DFT-HSE06 predicts that a V<sub>O</sub><sup>0</sup> center (site 1 of 2) in CoMg<sub>2</sub>O<sub>6</sub>W (space group No. 146) (simulation box of 40 atoms) (remark: doubtful) has a calculated largest gap near E<sub>F</sub> of 1.428 eV, a calculated E<sub>LUMO</sub> − E<sub>HOMO</sub> of 1.428 eV, a total magnetic moment per cell of 10 Bohr magnetons and a maximum site-projected spin moment of 2.659 Bohr magnetons.